Cd4AsPAt2 (space group I-4) / PET-MAD-S 1.6+D3(BJ) (machine-learned potential) / isotropic shear modulus μ (Hill approximation): 8.84 GPa / VRH Young's modulus: 24.43 GPa / ω_max(Γ) of the simulation cell: 348.9 1/cm / enthalpy of mixing ΔH_mix from the I-42d end members Cd2PAt and Cd2AsAt: 0.293 meV/atom / Poisson's ratio (Voigt–Reuss–Hill average): 0.382 / v_L (polycrystal): 2.767 km s⁻¹
zinc-blende MgSe (space group F-43m) / PET-OMAD-S (machine-learned potential) / isotropic shear modulus μ (Hill approximation): 11.17 GPa / VRH Young's modulus: 30.89 GPa / second-order elastic constant C11: 52.17 GPa / second-order elastic constant C12: 40.16 GPa / second-order elastic constant C44: 16.90 GPa / ω_max(Γ) of the simulation cell: 301.8 1/cm
CsCuTe (space group P-6m2) / PET-OMat-S (machine-learned potential) / isotropic shear modulus μ (Hill approximation): 15.82 GPa / VRH Young's modulus: 39.17 GPa / second-order elastic constant C11: 60.54 GPa / second-order elastic constant C12: 19.10 GPa / second-order elastic constant C13: 8.78 GPa / second-order elastic constant C33: 38.51 GPa
Sn3Ge2Pb (space group I-4m2) / SevenNet-0 (machine-learned potential) / isotropic shear modulus μ (Hill approximation): 7.52 GPa / VRH Young's modulus: 21.11 GPa / second-order elastic constant C11: 44.49 GPa / second-order elastic constant C12: 29.19 GPa / second-order elastic constant C13: 32.93 GPa / second-order elastic constant C33: 51.55 GPa
In3BiSb4O12 (space group P1) / SevenNet-l3i5 (machine-learned potential) / isotropic shear modulus μ (Hill approximation): 15.65 GPa / VRH Young's modulus: 37.82 GPa / ω_max(Γ) of the simulation cell: 665.5 1/cm / Poisson's ratio (Voigt–Reuss–Hill average): 0.208 / v_L (polycrystal): 2.820 km s⁻¹ / isotropic aggregate V_S: 1.712 km s⁻¹
LuZnPO (space group R-3m) / MACE-MPA-0 (machine-learned potential) / isotropic shear modulus μ (Hill approximation): 53.34 GPa / VRH Young's modulus: 137.8 GPa / second-order elastic constant C11: 190.0 GPa / second-order elastic constant C12: 75.62 GPa / second-order elastic constant C13: 65.41 GPa / second-order elastic constant C33: 197.3 GPa
Be2ZnCdSe4 (space group Pc) / MACE-MPA-0 (machine-learned potential) / isotropic shear modulus μ (Hill approximation): 29.87 GPa / VRH Young's modulus: 77.13 GPa / ω_max(Γ) of the simulation cell: 491.9 1/cm / enthalpy of mixing ΔH_mix from the Pna21 end members BeZnSe2 and BeCdSe2: 4.943 meV/atom / Poisson's ratio (Voigt–Reuss–Hill average): 0.291 / v_L (polycrystal): 4.553 km s⁻¹
SrCu2O4 (space group I4_1/a) / PET-OMat-S (machine-learned potential) / isotropic shear modulus μ (Hill approximation): 46.32 GPa / VRH Young's modulus: 121.9 GPa / second-order elastic constant C11: 153.8 GPa / second-order elastic constant C12: 60.29 GPa / second-order elastic constant C13: 82.92 GPa / second-order elastic constant C33: 281.9 GPa
Y3TaS7 (space group Cmcm) / MACE-MPA-0 (machine-learned potential) / isotropic shear modulus μ (Hill approximation): 26.58 GPa / VRH Young's modulus: 71.51 GPa / Poisson's ratio (Voigt–Reuss–Hill average): 0.345 / v_L (polycrystal): 5.059 km s⁻¹ / isotropic aggregate V_S: 2.459 km s⁻¹ / θ_D from the mean sound velocity: 288.9 K
Ni3In2Te2 (space group R-3m) / SevenNet-0 (machine-learned potential) / isotropic shear modulus μ (Hill approximation): 16.64 GPa / VRH Young's modulus: 45.24 GPa / second-order elastic constant C11: 71.45 GPa / second-order elastic constant C12: 42.10 GPa / second-order elastic constant C13: 43.61 GPa / second-order elastic constant C33: 81.35 GPa
In2PbI6 (space group R3) / PET-MAD-S 1.6 (machine-learned potential) / isotropic shear modulus μ (Hill approximation): 4.23 GPa / VRH Young's modulus: 11.16 GPa / second-order elastic constant C11: 15.39 GPa / second-order elastic constant C12: 8.88 GPa / second-order elastic constant C13: 6.87 GPa / second-order elastic constant C33: 16.37 GPa
defect chalcopyrite CdAl2Te4 / PET-OMAD-S (machine-learned potential) / isotropic shear modulus μ (Hill approximation): 17.85 GPa / VRH Young's modulus: 44.42 GPa / second-order elastic constant C11: 42.42 GPa / second-order elastic constant C12: 17.60 GPa / second-order elastic constant C13: 23.81 GPa / second-order elastic constant C33: 47.60 GPa
CsVCl6 (space group F-43m) / DFT-PBEsol / isotropic shear modulus μ (Hill approximation): 2.00 GPa / VRH Young's modulus: 5.42 GPa / second-order elastic constant C11: 7.83 GPa / second-order elastic constant C12: 5.36 GPa / second-order elastic constant C44: 2.77 GPa
FeRhCoSi (space group F-43m) / MACE-MPA-0 (machine-learned potential) (remark: doubtful: the cell is unstable against strain in DFT) / isotropic shear modulus μ (Hill approximation): 62.67 GPa / VRH Young's modulus: 172.4 GPa / second-order elastic constant C11: 268.0 GPa / second-order elastic constant C12: 211.1 GPa / second-order elastic constant C44: 105.6 GPa / Poisson's ratio (Voigt–Reuss–Hill average): 0.375
LiAgTeBr6 (space group R3) / DFT (LDA) / isotropic shear modulus μ (Hill approximation): 12.41 GPa / VRH Young's modulus: 32.85 GPa / ω_max(Γ) of the simulation cell: 290.1 1/cm / enthalpy of mixing ΔH_mix from the R-3 end members Ag2TeBr6 and Li2TeBr6: 3.737 meV/atom / Poisson's ratio (Voigt–Reuss–Hill average): 0.324
RuAl2 (space group Pnma) / PET-OMAD-S (machine-learned potential) / isotropic shear modulus μ (Hill approximation): 95.88 GPa / VRH Young's modulus: 240.9 GPa / total energy with respect to the I4/mmm structure: 21.16 meV/atom / Poisson's ratio (Voigt–Reuss–Hill average): 0.256 / v_L (polycrystal): 6.835 km s⁻¹ / isotropic aggregate V_S: 3.913 km s⁻¹